At the optB86b-vdW level, rhombohedral Y8GaP3Se4 (R-3m) shows a DOS within ~0.4 eV of E_F of 0.305 states/eV per atom.
According to DFT-PBEsol, neutral antisite vanadium on the Ti sublattice in cubic Ti-Nb-V compound TiNbV4 (F-43m) (supercell size: 24 atoms) has a DOS within ~0.4 eV of E_F of 1.535 states/eV per atom.